DFT results

## ordered Sr0.5Ca0.5ZrNb2O8 (C2)
WC results
remark: doubtful: it includes the strain energy of another functional's geometry
energy of mixing from CaZrNb2O8 and SrZrNb2O8 in the C2 structure: 1.357 meV/atom